Computed values

When Ge3CO8 (C2) is calculated with DFT-r2SCAN, the low-frequency dielectric constant is 5.1. When K2PtTe2 (Cmc21) is calculated with DFT-r2SCAN, the low-frequency dielectric constant is 9.8. We ran DFT-PBEsol on Rb₂TeS₂ (Cmc2₁) (+2% equibiaxial strain in (001)) (remark: doubtful) and found that its low-frequency dielectric constant is 11.6. When Ag₂B₂TeS₂Se (C2) is calculated with DFT-PBEsol, the low-frequency dielectric constant is 13.0. We ran DFT-r2SCAN on SnCdNa₂S₄ (I-4) and found that its low-frequency dielectric constant is 7.2. We ran DFT-PBEsol on Na₂AsPS₄ (P1) and found that its low-frequency dielectric constant is 8.5. When chalcopyrite GaLiSe₂ is calculated with r2SCAN+D3(BJ)-ATM, the low-frequency dielectric constant is 8.0. We ran DFT-r2SCAN on ScRbF₂BrCl (I4/mmm) and found that its low-frequency dielectric constant is 7.1. We ran DFT-PBEsol on Li2AgPSeS3 (Cm) and found that its low-frequency dielectric constant is 8.3. When Bi₂SrO₆ (P-31m) is calculated with DFT-PBEsol, the low-frequency dielectric constant is 11.7. When BiHgLiF₆ (P3) (+1% strain applied along the [0001] axis) is calculated with DFT-r2SCAN (remark: doubtful: two programs disagree under PBEsol), the low-frequency dielectric constant is 41.7. When RhNaTe₂ (R-3m) is calculated with DFT-r2SCAN (remark: doubtful), the low-frequency dielectric constant is 19.8. We ran DFT-r2SCAN on InNaAs₂O₇ (C2) and found that its low-frequency dielectric constant is 10.2. We ran DFT-PBEsol on BeMg3Se4 (I-42m) (on the lattice of BeMg3S4) and found that its low-frequency dielectric constant is 7.0. We ran DFT-PBEsol on CdK₂SiS₃Te (Cm) and found that its low-frequency dielectric constant is 8.6. We ran DFT-r2SCAN on SnGe₄O₉ (C2) and found that its low-frequency dielectric constant is 19.4.